{"compound": "CoNiSi (cobalt nickel silicide)", "space_group": "Pnma", "system": "at 20 GPa", "method": "vdW-DF-C09", "calculated Eg [eV]": 0.00}